ZnInGaO4 in R3m, K on Ga's site | HSE06 hybrid DFT | magnitude of the K displacement from its lattice site for defect charge 0: 0.03 angstrom